{"formula": "rhombohedral CsLi₂SbI₆", "sg": "R3̄", "xc": "r²SCAN+rVV10", "distance to the convex hull [meV atom⁻¹]": 45, "cohesive energy per atom [eV per atom]": 2.59, "D_calc [g cm⁻³]": 3.91, "SOC-corrected formation energy [eV per atom]": -1.018}